1. spinel ZnCr2Se4: r2SCAN Cr spin magnetic moment ms 2.92 μB; vs measured: ordered moment 3 μB (for Cr, 4.2 K)